DFT results

According to rVV10, LuSbI6 (C2) has an orientationally averaged effective hole mass (harmonic average) of 0.869 m_e, an isotropic shear modulus μ (Hill approximation) of 7.59 GPa, a Young's modulus (Voigt–Reuss–Hill average) of 19.36 GPa and a Poisson's ratio from the Hill-averaged bulk and shear moduli of 0.276.

At the MS-PBEl level, PbMgSe2 (R3m) shows an orientationally averaged effective hole mass (harmonic average) of 0.874 m_e.

At the DFT-PBEsol level, Ca5MgSSe5 (Cm) shows an orientationally averaged effective hole mass (harmonic average) of 0.393 m_e, an isotropic shear modulus μ (Hill approximation) of 35.80 GPa, a Young's modulus (Voigt–Reuss–Hill average) of 88.22 GPa, a maximum zone-centre phonon frequency ω_max of the modelled cell of 267.6 cm⁻¹, an excess enthalpy over a mechanical mixture of C2/m Mg6SSe5 and C2/m Ca6SSe5 of 17.51 meV per atom and a Poisson's ratio from the Hill-averaged bulk and shear moduli of 0.232.

According to revTPSS, HgSc2Se4 (P-42m) has an orientationally averaged effective hole mass (harmonic average) of 1.352 m_e.

At the DFT-PBEsol level, CuAg2Al3O6 (C2/m) (remark: doubtful) shows an orientationally averaged effective hole mass (harmonic average) of 2.977 m_e.

According to DFT (r2SCAN), RuSn4P4 (P1) has an orientationally averaged effective hole mass (harmonic average) of 1.002 m_e.

According to r2SCAN+D3(BJ), Rb2ZrF4Cl2 (C2/m) (remark: doubtful) has an orientationally averaged effective hole mass (harmonic average) of 6.013 m_e.

At the DFT (r2SCAN) level, BaLuF5 (P4/mmm) shows an orientationally averaged effective hole mass (harmonic average) of 2.659 m_e.

According to GAM, GaAl4As5 (R3m) has an orientationally averaged effective hole mass (harmonic average) of 0.192 m_e.

At the GLLB-SC level, BaSn2Te3 (P-3m1) shows an orientationally averaged effective hole mass (harmonic average) of 0.239 m_e.

According to DFT-PBEsol, SrAlSiO4F (C2/c) (remark: doubtful) has an orientationally averaged effective hole mass (harmonic average) of 1.984 m_e.

According to DFT-PBEsol, Na2LiTaS4 (P-42m) (remark: doubtful) has an orientationally averaged effective hole mass (harmonic average) of 3.500 m_e.

At the rSCAN level, CuGa2AsS2 (I-4m2) shows an orientationally averaged effective hole mass (harmonic average) of 0.243 m_e.

According to HSE12s, Li2CdGeSe2Te2 (Fmm2) (remark: doubtful) has an orientationally averaged effective hole mass (harmonic average) of 0.689 m_e.

At the DFT (r2SCAN) level, Pb2HfTiO6 (R3) shows an orientationally averaged effective hole mass (harmonic average) of 0.643 m_e.

According to DFT-PBEsol, Cd2Mg3S2Te3 (R3m) has an orientationally averaged effective hole mass (harmonic average) of 0.326 m_e.